| compound | symmetry | theory | heat of formation [eV per atom] |
|---|---|---|---|
| orthorhombic SmScSeS2 | No. 33 | DFT (r2SCAN) | -2.24 |
| monoclinic IrTa7Nb7ReO40 | No. 8 | r²SCANh | -2.70 |
| monoclinic LaNiZn | No. 12 | DFT (r2SCAN) | -0.38 |
| AgIn2AsSe2 | I-4m2 | r²SCAN+rVV10 | -0.44 |
| orthorhombic ordered Sr0.25Ca0.75Mn2O4 | No. 31 | r²SCAN+U | -2.40 |
| Sc2AuIn | P4/mmm | DFT (r2SCAN) | -0.69 |
| tetragonal VW8In | No. 129 | DFT (r2SCAN) | -0.01 |
| trigonal Ru2Ir2Cu | No. 164 | DFT (r2SCAN) | -0.01 |
| rhombohedral RbHf3ZrN5 | No. 160 | DFT (r2SCAN) | -1.66 |
| trigonal WAsPSe2 | No. 156 | r²SCAN+rVV10 | -0.33 |
| monoclinic Rb3W2O8 | No. 12 | DFT (r2SCAN) | -2.19 |
| Sm2Pt2In | P4/mbm | DFT (r2SCAN) | -1.17 |